crystal, system, theory, remark, result
"freestanding ZrO₂ membrane with (100) faces and 4 cation layers, derived from the centrosymmetric Pbcn polymorph", "orientation given in the axes of a 5.0 × 5.6 × 5.2 Å cell, both faces clean", one-shot HSE06 on r²SCAN+rVV10 orbitals and geometries, "not checked against measurements; the Pbcn crystal isn't quite a minimum; the film left that phase as it relaxed, and what it became depends on the search", slab energy in excess of the bulk crystal divided by the total area of both surfaces 1.497 J/m^2; relative energy ΔE referenced to monoclinic P21/c bulk 788.6 meV per cation
freestanding (001)-oriented monoclinic HfO₂ (P21/c) thin film with a thickness of 2 cation layers, "after in-plane lattice relaxation, areas referred to the as-cut slab, bare surfaces", r²SCAN+rVV10, "not checked against measurements; the film left that phase as it relaxed, and what it became depends on the search", slab energy in excess of the bulk crystal divided by the total area of both surfaces 1.129 J/m^2; relative energy ΔE referenced to monoclinic P21/c bulk 929.2 meV per cation; magnitude of the vacuum potential step across the slab 0.00 eV
"free-standing Hf₀.₅Zr₀.₅O₂ slab (parent phase: tetragonal P42/nmc, orientation: (112), cation layers: 8)", "(hkl) in the 3.6 × 3.6 × 5.2 Å cell setting, Hf/Zr ordered in alternate planes, in-plane εxx = εyy = -3%, no adsorbates", LDA on r²SCAN+rVV10 geometries, "not checked against measurements; the film left that phase as it relaxed, and what it became depends on the search", "surface excess energy per unit area, averaged over both sides and referenced to the equally strained crystal 1.823 J/m^2; total energy referenced to the zero-strain bulk monoclinic phase (space group P21/c) 605.5 meV per cation; magnitude of the vacuum potential step across the slab 0.00 eV"